With r2SCAN, we obtain for the scandium titanium gallium nitride Sc₂TiGaN (space group P4/mmm) an absorption cross section per unit volume of a small sphere in water from 400 to 700 nm of 12 μm²/μm³ and an absorption cross section per unit volume of a small sphere in water from 700 to 1350 nm of 4.6 μm²/μm³.
With r2SCAN, we obtain for the Ca-Cu-In compound Ca₂Cu₂In (space group Immm) an absorption cross section per unit volume of a small sphere in water from 400 to 700 nm of 32 μm²/μm³ and an absorption cross section per unit volume of a small sphere in water from 700 to 1350 nm of 4.4 μm²/μm³.
Calculations on the yttrium nickel copper germanide Y₂Ni₃CuGe₄ (space group P4̄m2) with r2SCAN yield an absorption cross section per unit volume of a small sphere in water from 400 to 700 nm of 20 μm²/μm³ and an absorption cross section per unit volume of a small sphere in water from 700 to 1350 nm of 6.9 μm²/μm³.
Calculations on Y5Ir4Zn (space group P4/mmm) with r2SCAN yield an absorption cross section per unit volume of a small sphere in water from 400 to 700 nm of 24 μm²/μm³ and an absorption cross section per unit volume of a small sphere in water from 700 to 1350 nm of 4.1 μm²/μm³.
With r2SCAN, we obtain for Ba2Pd2Zn (space group C2/c) an absorption cross section per unit volume of a small sphere in water from 400 to 700 nm of 23 μm²/μm³ and an absorption cross section per unit volume of a small sphere in water from 700 to 1350 nm of 7.3 μm²/μm³.
With r2SCAN, we obtain for the Ca-Cu-Ga compound Ca₃CuGa₃ (space group C2/m) an absorption cross section per unit volume of a small sphere in water from 400 to 700 nm of 26 μm²/μm³ and an absorption cross section per unit volume of a small sphere in water from 700 to 1350 nm of 5.9 μm²/μm³.
Calculations on the Sc-Hf-Al compound ScHf₃Al₈ (space group R3m) with r2SCAN yield an absorption cross section per unit volume of a small sphere in water from 400 to 700 nm of 11 μm²/μm³ and an absorption cross section per unit volume of a small sphere in water from 700 to 1350 nm of 3.2 μm²/μm³.
Calculations on the Rh-Bi compound Rh₇Bi (space group Fm3̄m) with r2SCAN yield an absorption cross section per unit volume of a small sphere in water from 400 to 700 nm of 11 μm²/μm³ and an absorption cross section per unit volume of a small sphere in water from 700 to 1350 nm of 2.4 μm²/μm³.